{"formula": "Al at the Σ17 (410)[001] symmetric tilt grain boundary in fcc Cu", "case": "one solute atom per 0.79 nm²", "xc": "r²SCAN", "remark": "not checked against measurements", "E_seg^FS (substitutional site in bulk Cu → most stable site on either fracture surface, negative = bound) [eV]": -0.07}